reaction 2 Al(CH3)3(g) + 5 MoO2Br2(g) → Mo(s) + 4 MoOBr2(g) + 2 AlBr(g) + 6 CO(g) + 9 H2(g) by optB88-vdW//rev-vdW-DF2 (remark: this method missed its lab check, putting depositions too far uphill) => reaction energy (electronic) 19.89 eV, reaction Gibbs energy at 200 °C with all gaseous species at partial pressures of 1 bar 9.00 eV, reaction Gibbs energy at 300 °C with all gaseous species at partial pressures of 1 bar 7.12 eV, reaction Gibbs energy at 400 °C with all gaseous species at partial pressures of 1 bar 5.23 eV
reaction TiCpCl3(g) + 3 AlH3(N(CH3)3)(g) → TiAl(s) + AlCp(g) + AlCl3(g) + 3 N(CH3)3(g) + 9/2 H2(g) by RPBE//rev-vdW-DF2 (remark: this method missed its lab check, putting depositions too far uphill) => reaction energy (electronic) 0.82 eV, reaction Gibbs energy at 200 °C with all gaseous species at partial pressures of 1 bar -2.69 eV, reaction Gibbs energy at 300 °C with all gaseous species at partial pressures of 1 bar -3.37 eV, reaction Gibbs energy at 400 °C with all gaseous species at partial pressures of 1 bar -4.04 eV
the reaction 2 Ni(CH2CHCH2)Cp(g) + SiH4(g) → Ni2Si(s) + 2 CpH(g) + 2 CH3CHCH2(g) by RPBE//rev-vdW-DF2 (remark: this method missed its lab check, putting depositions too far uphill) => reaction energy (electronic) -3.74 eV, reaction Gibbs energy at 200 °C with all gaseous species at partial pressures of 1 bar -4.35 eV, reaction Gibbs energy at 300 °C with all gaseous species at partial pressures of 1 bar -4.53 eV, reaction Gibbs energy at 400 °C with all gaseous species at partial pressures of 1 bar -4.71 eV
reaction Nb(CH3)3Cl2(g) + 3 SiH3CH3(g) → NbSi2(s) + SiCl2(g) + 3/2 H2(g) + 6 CH4(g) by r2SCAN+rVV10//rev-vdW-DF2 (remark: this method missed its lab check, putting depositions too far uphill) => reaction energy (electronic) -3.87 eV, reaction Gibbs energy at 200 °C with all gaseous species at partial pressures of 1 bar -5.77 eV, reaction Gibbs energy at 300 °C with all gaseous species at partial pressures of 1 bar -6.22 eV, reaction Gibbs energy at 400 °C with all gaseous species at partial pressures of 1 bar -6.65 eV
reaction RhCp(CO)2(g) + 19/4 H2O2(g) → Rh(s) + 3/4 CpH(g) + 13/4 CO2(g) + 5 H2O(g) by rev-vdW-DF2 (remark: this method missed its lab check, putting depositions too far uphill) => reaction energy (electronic) -15.55 eV, reaction Gibbs energy at 200 °C with all gaseous species at partial pressures of 1 bar -17.54 eV, reaction Gibbs energy at 300 °C with all gaseous species at partial pressures of 1 bar -17.93 eV, reaction Gibbs energy at 400 °C with all gaseous species at partial pressures of 1 bar -18.31 eV
the reaction Ni(CH2CHCH2)2(g) + 2 SiH3N(CH3)2(g) → NiSi2(s) + 2 CH3NCH2(g) + 3 C2H2(g) + 6 H2(g) by RPBE//rev-vdW-DF2 (remark: this method missed its lab check, putting depositions too far uphill) => reaction energy (electronic) 7.27 eV, reaction Gibbs energy at 200 °C with all gaseous species at partial pressures of 1 bar 1.20 eV, reaction Gibbs energy at 300 °C with all gaseous species at partial pressures of 1 bar 0.15 eV, reaction Gibbs energy at 400 °C with all gaseous species at partial pressures of 1 bar -0.91 eV
gas-to-solid reaction forming one TiSi2(s) from TiF4(g) and 2 Si2H6(g), with 2 SiF2(g) and 6 H2(g) as by-products by RPBE//rev-vdW-DF2 (remark: this method missed its lab check, putting depositions too far uphill) => reaction energy (electronic) 2.11 eV, reaction Gibbs energy at 200 °C with all gaseous species at partial pressures of 1 bar -0.85 eV, reaction Gibbs energy at 300 °C with all gaseous species at partial pressures of 1 bar -1.40 eV, reaction Gibbs energy at 400 °C with all gaseous species at partial pressures of 1 bar -1.96 eV
reaction 4 CoAl(s) + Co(iPr-amd)2(g) → 4 AlN(s) + 5 Co(s) + 15/2 C(s) + 17/2 CH4(g), iPr-amd: N,N'-diisopropylacetamidinate by rev-vdW-DF2 (remark: this method missed its lab check, putting depositions too far uphill) => reaction energy (electronic) -12.08 eV, reaction Gibbs energy at 200 °C with all gaseous species at partial pressures of 1 bar -17.25 eV, reaction Gibbs energy at 300 °C with all gaseous species at partial pressures of 1 bar -18.17 eV, reaction Gibbs energy at 400 °C with all gaseous species at partial pressures of 1 bar -19.05 eV
reaction Ru(CH2CHCHCH2)(PhEt)(g) + 16 CH3CH2OH(g) → Ru(s) + 16 CH3CHO(g) + 12 CH4(g), PhEt: ethylbenzene by rev-vdW-DF2 (remark: this method missed its lab check, putting depositions too far uphill) => reaction energy (electronic) 1.03 eV, reaction Gibbs energy at 200 °C with all gaseous species at partial pressures of 1 bar -9.05 eV, reaction Gibbs energy at 300 °C with all gaseous species at partial pressures of 1 bar -10.74 eV, reaction Gibbs energy at 400 °C with all gaseous species at partial pressures of 1 bar -12.43 eV
reaction MoCl5(g) + 13/12 Si3H8(g) → MoSi2(s) + 5/4 SiCl4(g) + 13/3 H2(g), per MoCl5 consumed by r2SCAN+rVV10//rev-vdW-DF2 (remark: this method missed its lab check, putting depositions too far uphill) => reaction energy (electronic) -5.42 eV, reaction Gibbs energy at 200 °C with all gaseous species at partial pressures of 1 bar -6.97 eV, reaction Gibbs energy at 300 °C with all gaseous species at partial pressures of 1 bar -7.25 eV, reaction Gibbs energy at 400 °C with all gaseous species at partial pressures of 1 bar -7.54 eV
reaction RhF6(g) + 5 SiH2I2(g) → RhSi(s) + 3/2 SiF4(g) + 5/2 SiI4(g) + 5 H2(g) by RPBE//rev-vdW-DF2 (remark: this method missed its lab check, putting depositions too far uphill) => reaction energy (electronic) -15.56 eV, reaction Gibbs energy at 200 °C with all gaseous species at partial pressures of 1 bar -16.73 eV, reaction Gibbs energy at 300 °C with all gaseous species at partial pressures of 1 bar -16.94 eV, reaction Gibbs energy at 400 °C with all gaseous species at partial pressures of 1 bar -17.17 eV
reaction WF6(g) + 3/2 SiH3CH3(g) → W(s) + 3/2 SiF4(g) + 9/4 H2(g) + 3/2 CH3(g) by r2SCAN+rVV10//rev-vdW-DF2 (remark: this method missed its lab check, putting depositions too far uphill) => reaction energy (electronic) -2.24 eV, reaction Gibbs energy at 200 °C with all gaseous species at partial pressures of 1 bar -4.04 eV, reaction Gibbs energy at 300 °C with all gaseous species at partial pressures of 1 bar -4.37 eV, reaction Gibbs energy at 400 °C with all gaseous species at partial pressures of 1 bar -4.70 eV
reaction Ru(PhEt)(chd)(g) → Ru(s) + 19/2 C(s) + 9/2 CH4(g), PhEt: ethylbenzene, chd: 1,3-cyclohexadiene by RPBE//rev-vdW-DF2 (remark: this method missed its lab check, putting depositions too far uphill) => reaction energy (electronic) -4.70 eV, reaction Gibbs energy at 200 °C with all gaseous species at partial pressures of 1 bar -7.06 eV, reaction Gibbs energy at 300 °C with all gaseous species at partial pressures of 1 bar -7.49 eV, reaction Gibbs energy at 400 °C with all gaseous species at partial pressures of 1 bar -7.91 eV
reaction 2 RuCp2(g) + 6 SiH3Cl(g) → Ru2Si3(s) + 3 SiCl2(g) + 10 C2H2(g) + 9 H2(g) by r2SCAN+rVV10//rev-vdW-DF2 (remark: this method missed its lab check, putting depositions too far uphill) => reaction energy (electronic) 23.69 eV, reaction Gibbs energy at 200 °C with all gaseous species at partial pressures of 1 bar 12.41 eV, reaction Gibbs energy at 300 °C with all gaseous species at partial pressures of 1 bar 10.32 eV, reaction Gibbs energy at 400 °C with all gaseous species at partial pressures of 1 bar 8.22 eV
reaction Sc(acac)3(g) + 6 Al(CH3)3(g) → Al3Sc(s) + 3 Al(acac)(CH3)2(g) + 4 CH3CCH(g) + 10 H2(g), acac: acetylacetonate by rev-vdW-DF2 (remark: this method missed its lab check, putting depositions too far uphill) => reaction energy (electronic) 9.31 eV, reaction Gibbs energy at 200 °C with all gaseous species at partial pressures of 1 bar 2.92 eV, reaction Gibbs energy at 300 °C with all gaseous species at partial pressures of 1 bar 1.92 eV, reaction Gibbs energy at 400 °C with all gaseous species at partial pressures of 1 bar 0.90 eV
the reaction 48/13 Al3Ta(s) + Ta((CH3)3CN)(N(CH3)2)3(g) → 23/13 Al4C3(s) + 4 AlN(s) + 61/13 TaC(s) + 27/2 H2(g) by optB88-vdW//rev-vdW-DF2 (remark: this method missed its lab check, putting depositions too far uphill) => reaction energy (electronic) -12.37 eV, reaction Gibbs energy at 200 °C with all gaseous species at partial pressures of 1 bar -21.82 eV, reaction Gibbs energy at 300 °C with all gaseous species at partial pressures of 1 bar -23.14 eV, reaction Gibbs energy at 400 °C with all gaseous species at partial pressures of 1 bar -24.50 eV
reaction 5 Al(C2H5)3(g) + TaBr5(g) → Ta(s) + 5 Al(C2H5)2Br(g) + 5/2 C2H4(g) + 5/2 C2H6(g) by r2SCAN+rVV10//rev-vdW-DF2 (remark: this method missed its lab check, putting depositions too far uphill) => reaction energy (electronic) -1.71 eV, reaction Gibbs energy at 200 °C with all gaseous species at partial pressures of 1 bar -4.34 eV, reaction Gibbs energy at 300 °C with all gaseous species at partial pressures of 1 bar -4.87 eV, reaction Gibbs energy at 400 °C with all gaseous species at partial pressures of 1 bar -5.38 eV
reaction Co(Me-amd)2(g) + Al(N(CH3)2)3(g) → CoAl(s) + 3 CH3NCH2(g) + 2 CH3CN(g) + C2H4(g) + 2 HCN(g) + 9/2 H2(g), Me-amd: N,N'-dimethylacetamidinate by rev-vdW-DF2 (remark: this method missed its lab check, putting depositions too far uphill) => reaction energy (electronic) 8.08 eV, reaction Gibbs energy at 200 °C with all gaseous species at partial pressures of 1 bar -0.53 eV, reaction Gibbs energy at 300 °C with all gaseous species at partial pressures of 1 bar -2.01 eV, reaction Gibbs energy at 400 °C with all gaseous species at partial pressures of 1 bar -3.50 eV
reaction 3/2 [RhCl(CO)2]2(g) + 11/2 SiH3N(CH3)2(g) → Rh3Si4(s) + 11/2 CH3NCH2(g) + 3/2 SiCl2(g) + 6 CO(g) + 11 H2(g) by optB88-vdW//rev-vdW-DF2 (remark: this method missed its lab check, putting depositions too far uphill) => reaction energy (electronic) 7.57 eV, reaction Gibbs energy at 200 °C with all gaseous species at partial pressures of 1 bar -4.56 eV, reaction Gibbs energy at 300 °C with all gaseous species at partial pressures of 1 bar -6.72 eV, reaction Gibbs energy at 400 °C with all gaseous species at partial pressures of 1 bar -8.89 eV
reaction Ti(N(CH3)2)3Cp(g) + 3 Al(CH3)3(g) → Al3Ti(s) + 3 CH3NCH2(g) + 7 C2H4(g) + 7/2 H2(g) by RPBE//rev-vdW-DF2 (remark: this method missed its lab check, putting depositions too far uphill) => reaction energy (electronic) 7.23 eV, reaction Gibbs energy at 200 °C with all gaseous species at partial pressures of 1 bar 0.69 eV, reaction Gibbs energy at 300 °C with all gaseous species at partial pressures of 1 bar -0.48 eV, reaction Gibbs energy at 400 °C with all gaseous species at partial pressures of 1 bar -1.65 eV
the reaction Cu(s) + Zn(C2H5)2(g) → CuZn(s) + 3/2 C(s) + 5/2 CH4(g) by rev-vdW-DF2 (remark: this method missed its lab check, putting depositions too far uphill) => reaction energy (electronic) -2.45 eV, reaction Gibbs energy at 200 °C with all gaseous species at partial pressures of 1 bar -3.23 eV, reaction Gibbs energy at 300 °C with all gaseous species at partial pressures of 1 bar -3.38 eV, reaction Gibbs energy at 400 °C with all gaseous species at partial pressures of 1 bar -3.52 eV
reaction 2 RuSi(s) + RuO4(g) → 2 SiO2(s) + 3 Ru(s) by rev-vdW-DF2 (remark: this method missed its lab check, putting depositions too far uphill) => reaction energy (electronic) -11.73 eV, reaction Gibbs energy at 200 °C with all gaseous species at partial pressures of 1 bar -10.51 eV, reaction Gibbs energy at 300 °C with all gaseous species at partial pressures of 1 bar -10.29 eV, reaction Gibbs energy at 400 °C with all gaseous species at partial pressures of 1 bar -10.06 eV
reaction Ru(tmm)(CO)3(g) + SiH3N(CH3)2(g) → RuSi(s) + CH3NCH2(g) + 4/3 CH3CCH(g) + 3 CO(g) + 7/3 H2(g), tmm: trimethylenemethane by rev-vdW-DF2 (remark: this method missed its lab check, putting depositions too far uphill) => reaction energy (electronic) 4.52 eV, reaction Gibbs energy at 200 °C with all gaseous species at partial pressures of 1 bar 0.13 eV, reaction Gibbs energy at 300 °C with all gaseous species at partial pressures of 1 bar -0.67 eV, reaction Gibbs energy at 400 °C with all gaseous species at partial pressures of 1 bar -1.47 eV
reaction Ta(CH3O)5(g) + 4 SiH3Cl(g) → TaSi2(s) + 2 SiCl2(g) + 5 CO(g) + 27/2 H2(g) by optB88-vdW//rev-vdW-DF2 (remark: this method missed its lab check, putting depositions too far uphill) => reaction energy (electronic) 12.94 eV, reaction Gibbs energy at 200 °C with all gaseous species at partial pressures of 1 bar 1.49 eV, reaction Gibbs energy at 300 °C with all gaseous species at partial pressures of 1 bar -0.44 eV, reaction Gibbs energy at 400 °C with all gaseous species at partial pressures of 1 bar -2.40 eV